Simulation summary

Crystal; System; Functional; Remark; ¹⁷O isotropic hyperfine coupling constant [MHz]; ¹⁷O dipolar hyperfine coupling T (A∥ = a_iso + 2T) [MHz]; C_Q(¹⁷O) [MHz]; Quadrupole asymmetry parameter; net unpaired spin inside the atomic Voronoi polyhedron [electrons]; net s-electron spin within the atom's projector augmented-wave sphere [electrons]
corundum (Al2O3); H_i-La_Al pair, charge 0, spin 1/2, about C1 symmetry, nucleus: O with 4 Al at 1.88 to 2.02 Å and 1 H at 2.00 Å, 2.0 Å from the atom with the most spin; HSE06; this charge is never the stable one; -45.8; -10.2; 2.15; 0.31; 0.056; 0.005